LiCuAl<sub>2</sub>Te<sub>4</sub> [I-42m] was studied in optB86b-vdW, where its mean surface energy of the equilibrium shape equals 0.52 J/m², its flatness of the equilibrium shape equals 1.2, its elongation of the equilibrium shape equals 1, its sphericity of the equilibrium shape equals 0.94 and its formation energy of a 5 nm particle equals -0.372 eV per atom.